{"compound": "GaN (space group P63mc) doped with 2.7×10²¹ cm⁻³ Se (6.25% of the N sublattice)", "system": "non-SOC calculation, ordered array of neutral impurities, host at its undoped r2SCAN lattice constants", "method": "DFT-r2SCAN", "remark": "not checked against measurements; its carriers are neither clearly free nor bound", "EV(doped) − EV(undoped) with the host cores aligned [eV]": 0.249, "unfolded spectral weight of the valence band maximum [%]": 59, "Se character of the VBM [%]": 25}
{"compound": "amorphous SiO2 surface bearing 4.1 OH groups per nm²", "system": "(cyclopentadienyl)tris(dimethylamido)hafnium adsorbed on a full inhibitor layer of 1,2,4-triazole (bound by triazole + OH* → C2H2N3* + H2O; 3.4 per nm²), 1.45 nm² supercell, gas pressure 10 Pa", "method": "transition-state theory on r²SCAN+rVV10", "remark": "not checked against measurements; one patch of a glass that a learned potential made; the slab has a lower form; with estimated vibrations", "log10(equilibrium coverage) of the molecularly adsorbed species at 250 °C, as a fraction of sites and with reactions neglected": -7.4}